Simulation summary

Compound & Symmetry & Functional & Remark & top zone-centre optical mode [cm⁻¹] \\
\hline
cubic CRh$_{3}$Y & No. 221 & PBEsol & without LO-TO splitting & 373 \\